DFT-r2SCAN predicts that a Zn atom (neighbours O at 1.96, 1.99, 2.00 and 2.02 Å; nearest metal Ga at 2.94 Å; 4.1 Å from the defect) at interstitial H (charge 0; as H on metal; nearest metals Zn at 1.7 Å, Zn at 1.7 Å, Zn at 2.4 Å, Ga at 3.0 Å and Ga at 3.3 Å) in amorphous Ga-Zn oxide (Ga:Zn = 1:5) (remark: a learned potential made the glass; the isotropic part lacks core polarization; this form is never the stable one in HSE06) has a ⁶⁷Zn isotropic hyperfine parameter A_iso of -8.1 MHz, a smallest-magnitude ⁶⁷Zn A-tensor principal component of -6.6 MHz, a ⁶⁷Zn hyperfine tensor eigenvalue of second-largest magnitude of -7.9 MHz and a largest-magnitude principal value of the ⁶⁷Zn hyperfine tensor of -10.0 MHz.
DFT-r2SCAN gives a Zn atom (neighbours O at 1.91, 1.97, 2.07 and 2.11 Å; nearest metal Ga at 2.85 Å; 5.99 Å from the defect) at an O vacancy (charge +1; the missing O was bonded to 2 Ga and 1 Zn; nearest metals Ga at 1.1 Å, Zn at 2.1 Å, Ga at 2.8 Å, Ga at 3.0 Å and Ga at 3.2 Å) in InGaZnO4 in the amorphous phase (remark: not checked against measurements; a learned potential made the glass; the isotropic part lacks core polarization; this form is never the stable one in HSE06) a ⁶⁷Zn isotropic hyperfine parameter A_iso of -11.6 MHz, a smallest-magnitude ⁶⁷Zn A-tensor principal component of -6.4 MHz, a ⁶⁷Zn hyperfine tensor eigenvalue of second-largest magnitude of -13.6 MHz and a largest-magnitude principal value of the ⁶⁷Zn hyperfine tensor of -14.9 MHz.